At the DFT-PBE level, Si substituting for Sb in GaAlSbBi (R3m) (1 in 7) (remark: doubtful) shows a substitution energy of 0.9 eV. According to SevenNet-0+D3(BJ) (machine-learned potential), Ga substituting for Sn (site 2 of 2) in SnO2 (Cmmm) (under -2.4% of biaxial strain in the (110) plane, 1 in 8) has a substitution energy of 0.9 eV. At the DFT-PBE level, an As substitutional on Si (As_Si) in rhombohedral silicon carbide (#166) (1/14 substitution) shows a substitution energy of 1.9 eV. At the SevenNet-l3i5 (machine-learned potential) level, a Sr substitutional on Tb (Sr_Tb) in cubic TbLaCo4 (#216) (1/4 substitution) shows a substitution energy of 1.1 eV. According to DFT-PBEsol, a Sn substitutional on Al (Sn_Al) in rhombohedral YInScAlO6 (#146) (1/4 substitution) has a substitution energy of 5.2 eV. According to DFT (LDA), F substituting for O (next to 1 Al) in In2ScAlO6 (P-6m2) (1 in 18) (remark: doubtful: it includes the strain energy of another functional's geometry) has a substitution energy of 0.6 eV. At the MACE-MPA-0 (machine-learned potential) level, Se substituting for N in ScAlN2 (R-3m) (1 in 14) shows a substitution energy of 3.5 eV. At the PET-OMat-S+D3(BJ) (machine-learned potential) level, a C substitutional on Al (C_Al) (next to 1 Al and 3 S) in hexagonal Al2SeS (#187) (1/16 substitution) shows a substitution energy of 5.1 eV. According to SevenNet-0 (machine-learned potential), a S substitutional on N (S_N) in cubic germanium nitride (#220) (1/16 substitution) has a substitution energy of 1.4 eV. At the DFT-r2SCAN level, Fe substituting for Mn in MnSe (R-3m) (1 in 14) (remark: doubtful: it includes the strain energy of another functional's geometry) shows a substitution energy of 1.7 eV. According to DFT (LDA), Sb substituting for Ge in SnSiGe2 (I-42d) (1 in 16) (remark: doubtful) has a substitution energy of 0.8 eV. At the PBE+D3(BJ) level, a N substitutional on O (N_O) (next to 6 Mg) in tetragonal Mg6CdZnO8 (#123) (1/16 substitution) (remark: doubtful: it includes the strain energy of another functional's geometry) shows a substitution energy of 5.2 eV. At the DFT-PBEsol level, a C substitutional on P (C_P) in cubic Al4P3N (#215) (1/12 substitution) (remark: doubtful: it includes the strain energy of another functional's geometry) shows a substitution energy of 1.9 eV. According to PET-OMat-S (machine-learned potential), an Al substitutional on Zn (Al_Zn) in trigonal Mg4CdZnO6 (#164) (1/4 substitution) has a substitution energy of -2.2 eV. According to PBE+D3, an As substitutional on S (As_S) in rhombohedral Cd2SSe (#166) (1/7 substitution) has a substitution energy of 1.8 eV. At the DFT-PBE level, a B substitutional on N (B_N) in osbornite (titanium nitride) (1/16 substitution) (remark: doubtful: it includes the strain energy of another functional's geometry) shows a substitution energy of 2.4 eV. At the SevenNet-l3i5 (machine-learned potential) level, O substituting for N (next to 1 Ge and 2 Si) in GeSi5N8 (I-4) (1 in 16) shows a substitution energy of -0.9 eV. At the PET-OMat-S (machine-learned potential) level, a substitutional P atom (P_Se) in trigonal selenium (#152) (1-in-27 doping, with -0.8% equibiaxial strain parallel to (0001)) shows a substitution energy of 0.5 eV. At the WC level, an O substitutional on N (O_N) (next to 3 Nb and 3 Ta) in hexagonal TaNb3N4 (#187) (1/16 substitution) (remark: doubtful: it includes the strain energy of another functional's geometry) shows a substitution energy of -0.3 eV. According to PBE+D3(BJ), a Bi substitutional on S (Bi_S) in hexagonal tungsten disulfide (#194) (1/16 substitution) has a substitution energy of 3.0 eV. According to AM05, a Pb substitutional on Ga (Pb_Ga) in rhombohedral In3GaAs4 (#160) (1/4 substitution) (remark: doubtful: it includes the strain energy of another functional's geometry) has a substitution energy of 1.1 eV. According to DFT-r2SCAN, a Ti substitutional on Sb (Ti_Sb) (next to 2 S, 2 Se and 1 Te) in monoclinic AsSb3STe2Se3 (#8) (1/9 substitution) (remark: doubtful: it includes the strain energy of another functional's geometry) has a substitution energy of -1.7 eV. At the PBEsol+D3(BJ) level, a Ge substitutional on P (Ge_P) in zinc-blende gallium phosphide (#216) (1/16 substitution) (remark: doubtful: it includes the strain energy of another functional's geometry) shows a substitution energy of 1.5 eV. At the DFT-PBEsol level, a Nb substitutional on Ta (Nb_Ta) (next to 2 Ta and 6 W) in monoclinic TaW (#10) (1/16 substitution) shows a substitution energy of 0.0 eV.